rev-vdW-DF2 run on Zn(C2H5)2* + MoO2Br2* → Zn(C2H5)2Br* + MoO2Br* on Mo(110) (remark: this method missed its lab check; no saddle, and the path may rise further; a reactant or product has no intact minimum) finished: E_max(proposed path) − ΣE(separately adsorbed reactants) = 0.81 eV
ωB97M-V//PBE0-D3(BJ) run on gaseous Pb(OH)2 finished: spin multiplicity of the ground state = 1
r²SCAN + spin-orbit coupling run on Ni12Ca2As7 (#174), r2SCAN-relaxed structure finished: ballistic-limit conductance per cross-sectional area, current crossing the (0001) plane = 0.600 ×10¹⁵ S/m², ballistic-limit conductance per cross-sectional area, current crossing the (10-10) plane = 0.302 ×10¹⁵ S/m², ballistic-limit conductance per cross-sectional area, current crossing the (11-20) plane = 0.299 ×10¹⁵ S/m², ballistic-limit conductance per cross-sectional area, current crossing the (10-11) plane = 0.558 ×10¹⁵ S/m²
r²SCAN+rVV10 run on layer-ordered La-substituted AlN (layered hexagonal, no buckling allowed, 8.33 cation% La in total, all in alternate basal planes), σ = 0, Al44La4N48 supercell finished: volume per cation = 21.26 Å^3, c/a axial ratio = 1.243
DFT-HSE06 run on Al on Zn's site with added H near the interface of amorphous HfO2 on amorphous InGaZn4O7, 2.3 Å into the amorphous InGaZn4O7 from interface 1 (remark: one site in one model; not checked against measurements) finished: hydrogen binding energy with respect to interstitial H 5.8 Å into amorphous InGaZn4O7 (positive = bound), Fermi level at the valence-band maximum of amorphous InGaZn4O7 = 0.17 eV, Eb (positive if bound) vs. interstitial H 5.8 Å into amorphous InGaZn4O7, EF at mid-gap of amorphous InGaZn4O7 = 0.17 eV, energy to release H to an interstitial site 5.8 Å into amorphous InGaZn4O7, Fermi level at the CBM of amorphous InGaZn4O7 = 0.17 eV
optB88-vdW//rev-vdW-DF2 run on RuH(PF3)2* ⟶ RuH(PF3)* + PF3* dissociation on the mixed Ru/Si-terminated (110) facet of RuSi (CsCl type) (remark: this method puts whole depositions too far uphill) finished: reaction energy with each species adsorbed separately = 0.11 eV
transition-state theory on optB88-vdW//r²SCAN+rVV10 (no better than guessing on published processes) run on bare Mo(110) versus amorphous SiO2 with 4.1 OH per nm², initial uptake of bis(tert-butylimido)bis(dimethylamido)molybdenum after the inhibitor 3-hexyne (100 Pa; a layer with a one-molecule gap in each cell wherever it stays), precursor at 10 Pa (remark: r2SCAN+rVV10 missed its lab check on sticking probabilities; first steps on ideal surfaces, not a film's selectivity; one patch of a glass that a learned potential made; the slab has a lower form; this approach missed its lab check on selectivity; uptake on Mo(110) is rough; uptake on SiO2 may be too high) finished: log10[uptake rate on Mo(110) / uptake rate on SiO2] at 150 °C = -35.0, log10[uptake rate on Mo(110) / uptake rate on SiO2] at 250 °C = -30.5, log10[uptake rate on Mo(110) / uptake rate on SiO2] at 350 °C = -27.4
HISS run on interstitial hydrogen close to the interface of SiO2 with the (1-100) face of 4H-SiC, 0.1 Å into the 4H-SiC from interface 1, bonded to 1 O at charge +1, bonded to 1 O at charge -1 (remark: one site in one model; the H stays a proton, with its electrons on the stack's own atoms; its depth differs with its charge; the same calculation in HSE06 missed its lab check) finished: Et − Ev (0/-1), 4H-SiC = 2.93 eV
ωB97M-V//ωB97X-D3(BJ) run on gas-phase dissociation Ni(EtCp)(OH)⁻ → Ni(OH)⁻ + EtCp (remark: not checked against measurements; the double hybrid and the other functionals disagree; a ground state's spin is unsure) finished: reaction energy for dissociation at 0 K = 3.45 eV
DFT-r2SCAN run on Ta3S2 (#39), DFT-r2SCAN optimised structure, c0 < a0 < b0 (remark: its Fermi surface is small, so slight doping could change this greatly) finished: ⟨vF⟩ = 1.97 ×10⁵ m/s
r²SCAN + T-matrix and Boltzmann transport run on 4H-silicon carbide, Zr_Si defect, polytype 4H, Si_k site, neutral charge state, directional average (remark: this method missed its lab check) finished: phonon thermal conductivity at 300 K and a defect density of 1 × 10¹⁷ cm⁻³ = 424 W m⁻¹ K⁻¹, lattice thermal conductivity at 300 K for a defect concentration of 1 × 10¹⁸ cm⁻³ = 394 W m⁻¹ K⁻¹, lattice thermal conductivity at 300 K for a defect concentration of 1 × 10¹⁹ cm⁻³ = 306 W m⁻¹ K⁻¹, κph (T = 300 K, N_def = 1 × 10²⁰ cm⁻³) = 167 W m⁻¹ K⁻¹
ωB97M(2)//PBE0-D3(BJ) run on gas-phase reaction Al(C2H5)2(dmap) → Al(C2H5)(dmap) + C2H5, dmap: 1-dimethylamino-2-propoxide (remark: not checked against measurements) finished: ΔrH(298 K) = 343.2 kJ/mol
DFT-PBEsol run on monolayer WSe2 with an adsorbed Co_2 cluster, lowest total energy among the structures sampled, no cluster-surface reaction (remark: the same calculation in r2SCAN+rVV10 missed its lab check; an atom lies within the surface; rests on an intact structure that is metastable against reacting with the surface; the flat form isn't level) finished: Eb = [n E_adatom/slab − E_cluster/slab − (n − 1) E_slab]/n = 0.49 eV, adatom detachment energy (one atom, final state an isolated adatom) = 0.99 eV, excess energy per atom relative to the bulk metal = 2.62 eV, mean adsorption energy per atom relative to free atoms (positive = exothermic) = 3.20 eV
DFT-r2SCAN run on Σ29 (730)[001] symmetric tilt grain boundary in fcc Al finished: closest Al-Al approach = 2.50 Å
HSE06 on r²SCAN geometries run on InGaZnO4 (amorphous, quench rate = 270 K/ps), O atom (bonded to 2 In, 1 Ga and 1 Zn; 2.60 Å from the defect) at interstitial H (charge +1; as a hydroxyl; nearest metals In at 2.5 Å, Zn at 2.5 Å, Zn at 2.7 Å, Zn at 2.7 Å and In at 2.7 Å) (remark: such values missed their lab check; a learned potential made the glass) finished: ¹⁷O quadrupolar coupling constant C_Q = -1.27 MHz
DFT-r2SCAN run on fluorine at the coincidence-lattice interface of tungsten (110) with the nitrogen-terminated (111) face of TiN, 1 solute per 0.99 nm², 14:13 surface unit cell match, twist angle 0.8°, TiN strain 0.8% and -2.2% (remark: this method missed its lab check; an idealized interface, with no sites tried inside the TiN) finished: ΔW_sep per solute atom (Rice-Wang), solute on the W fracture surface, negative for embrittlement = -3.17 eV, Δ(2γ_int), solute on the W fracture surface = -0.51 J/m2
r²SCAN with HSE06 band edges run on magnesium aluminum oxide spinel, Mo_Al defect, at the chemical-potential limit giving the lowest formation energy, Δμ(Mo) = 0 eV, Δμ(Al) = -3.48 eV (elemental references) (remark: an unsure finite-size correction; not checked against measurements) finished: E_form at the VBM (q = +3) = -5.57 eV
rev-vdW-DF2 run on layer of SiF adsorbed on the nickel/silicon-terminated (010) face of NiSi (indexed with b < a < c), slab area 1.16 × 10⁻¹⁴ cm² per cell finished: φ (coverage 0.9 nm⁻²) = 5.21 eV, adsorbate Bader charge, averaged over the adlayer, at 0.9 adsorbates/nm² = 0.15 e, φ (coverage 6.9 nm⁻²) = 6.41 eV, adsorbate Bader charge, averaged over the adlayer, at 6.9 adsorbates/nm² = 0.19 e, φ (coverage 8.7 nm⁻²) = 6.35 eV, adsorbate Bader charge, averaged over the adlayer, at 8.7 adsorbates/nm² = 0.20 e
harmonic transition-state theory on optB88-vdW//rev-vdW-DF2 run on surface step Si2H6* + Br* ⟶ SiH3SiH2* + HBr* on TaSi2(10-12) terminated by Si (remark: the same calculation in rev-vdW-DF2 missed its lab check on barriers; an adsorbate has partly split) finished: log10 of the forward rate constant in s⁻¹ at 200 °C, per site at unit coverages = 0.3, log10 of the forward rate constant in s⁻¹ at 300 °C, per site at unit coverages = 2.7, log10 of the forward rate constant in s⁻¹ at 400 °C, per site at unit coverages = 4.3
rev-vdW-DF2 on r²SCAN+rVV10 geometries run on Si32C16O48H32 model of organosilicate glass (SiCOH) in which one bridge in four is CH2, reaction Si-C + NH3 → Si-NH2 + H-C of one molecule with one Si-C bond, scissile bond of 1.86 Å chosen to give a low-energy transition structure, attacked Si center bearing 2 O and 2 C, departing C bearing 2 H and 2 Si, angled 105°, 106° and 126° from that bond (remark: not checked against measurements; the glass is a bond-switching model) finished: reactant complex energy with respect to the isolated molecule and the empty glass = -0.37 eV
r²SCAN + Boltzmann transport with a constant mean free path run on weberite-type Ag2Te2O7, r2SCAN-optimized geometry with lattice parameters a < c < b (remark: this method missed its lab check; its Fermi surface is small, so slight doping could change this greatly; it has a gap, or nearly one, in some functional, so may be no metal; so anisotropic that a polycrystal's value can lie far from the mean) finished: low-field Hall coefficient R0 for H ∥ a at T = 295 K = -78.9 ×10⁻¹⁰ m³/C, initial slope dρ_H/dB of the ordinary Hall resistivity for B ∥ b at 295 K (negative if electron-like) = -57.3 ×10⁻¹⁰ m³/C, ordinary weak-field Hall coefficient at 295 K with the field along the c axis (negative for electron-like carriers) = -146 ×10⁻¹⁰ m³/C, low-field ordinary Hall constant at 295 K, averaged over field directions (positive if hole-like) = -94.2 ×10⁻¹⁰ m³/C
ωB97M-V//PBE0-D3(BJ) run on gas-phase reaction La(tBu)3 → LaH(tBu)2 + Me2C=CH2 (remark: not checked against measurements) finished: ΔH_rxn at 298 K = 95.5 kJ/mol, ΔG (298 K, 1 bar) = 39 kJ/mol, ΔG (500 K, 1 bar) = -2 kJ/mol, ΔG (700 K, 1 bar) = -43 kJ/mol
DFT-r2SCAN run on surface Si vacancy on Si-terminated Pt2Si(001) (I4/mmm phase), unreconstructed surface, lowest-energy termination (remark: this method missed its lab check on pure metals' adatoms; this ideal face wouldn't be stable in equilibrium) finished: saddle-point energy for migration relative to the initial site = 1.43 eV
DFT-PBEsol run on a 3-atom Co cluster on θ-TaN(0001), with a full layer of NH in the places of the next N, lowest flat-lying form (remark: an idealized termination) finished: minimum Co–Co distance within the cluster = 2.36 Å, shortest bond length to surface N = 1.87 Å, net Bader charge of the cluster = 0.91 e, cluster net spin magnetic moment from Hirshfeld analysis = 1.2 μB, energy to detach the cluster from the support with its shape held frozen (positive if bound) = 7.49 eV